Computed values

| Compound | System | Method | Remark | Result |
|---|---|---|---|---|
| rutile TiO2 | gold replacing titanium (Au_Ti), spin-polarized, total moment 1 μB at charge state -2 and 0 μB at charge state -3, not the lowest-energy structure but a metastable one at charge state -2 | DD-r²SCAN | depends on the cell's size; the host also self-traps holes; a lower state was found; such values missed their lab check | Eem^vert (h⁺ capture, initial q = -3) 1.85 eV; vertical photoionisation energy for hole release from charge state -2 3.20 eV |
| LiF (100) surface | ligand transfer F* + SiCl4 → Cl* + SiFCl3, which hands Cl to a top Li atom (originally bonded to 5 F), lateral cell area of 1.18 nm² | ωB97M-V//r²SCAN+rVV10 | not checked against measurements | pre-reaction adsorption energy, negative for a bound state -0.40 eV; overall reaction energy, separated reactants to separated products -0.27 eV; reaction energy from the separated reactants to the adsorbed products, before desorption -0.64 eV; desorption energy of the gaseous reaction product 0.37 eV |
| bare tetragonal SrTiO3(001), SrO-ended | ordered monolayer of the amine C18H39N (R-NH2 → RNH2*, R = octadecyl), 3.3 molecules per nm², 1 per cell | BEEF-vdW on rev-vdW-DF2 geometries | not checked against measurements | average reaction energy per adsorbate (uncoated surface and gas as reference, negative = favourable) -1.71 eV |
| NbF5 adsorbed on the Si-terminated NbSi2(10-12) surface pre-covered by 13.7 F nm⁻² | simulation cell of 1.53 nm² in the surface plane | rev-vdW-DF2 | this method missed its lab check on clean surfaces; the surface itself rearranges; an adsorbed state may be short-lived; it may split as it lands; a ligand has nearly left the adsorbed molecule; may include a further rebuilding of the surface; it binds differently on the clean surface | coverage-induced change in adsorption energy from the clean surface (positive if weaker) 0.27 eV |
| adsorbate-free Pt(111) | surface Pt atom (bonded to 9 Pt, and to O of the adsorbate; level with the adsorbate-free surface's top heavy atom; one of 2 alike) beside the adsorbed product of the step H2O → OH* + H* (H2O dissociates at a bond to H), at a coverage of 0.94/nm² | PBEsol ΔSCF on r²SCAN+rVV10 geometries | the program warned about the relaxation's electronic state; the product may have lower forms | EB(Pt 4f7/2) (EF = 0, calibrated to one experimental line) 71.08 eV; Pt 4f7/2 binding energy shift relative to the substrate peak 0.01 eV |
| amorphous Ga-Zn mixed oxide with a molar Ga-to-Zn ratio of 1:1 | O atom (bonded to 3 Ga at 1.85 to 1.91 Å), no defects, quench #7 | r²SCAN with semicore states | such values missed their lab check; a learned potential made the glass | ¹⁷O C_Q 5.58 MHz |
| the reaction Ru(acac)2(CO)2* → Ru(acac)2(CO)* + CO* on Al-terminated RuAl(100) precovered with 1.9 acac per nm² | 1.61 nm² cell, acac: acetylacetonate | optB88-vdW//rev-vdW-DF2 | the same calculation in rev-vdW-DF2 missed its lab check on clean surfaces' barriers; any barrier to entering the layer is left out | energy of the activated complex relative to the reactant in the gas phase -3.09 eV |
| In-Ga-Zn oxide (amorphous, 2:1:1 metal atomic ratio) | Ga atom (bonded to 4 O; 3.77 Å from the defect) at an O vacancy holding two H (charge 0; as two H on metals; the missing O was bonded to 1 In, 2 Ga and 1 Zn; nearest metals Ga at 1.7 Å, Zn at 1.8 Å, In at 2.2 Å, Ga at 3.1 Å and In at 3.7 Å) | DFT (r2SCAN) | not checked against measurements; a learned potential made the glass; with the core hole its sign may differ | Ga 1s XPS binding energy shift (initial-state approximation) referenced to the mean of all Ga sites in the defect-free film -0.09 eV; Ga 1s binding energy shift in the initial-state approximation, relative to the same atom without the defect -0.26 eV |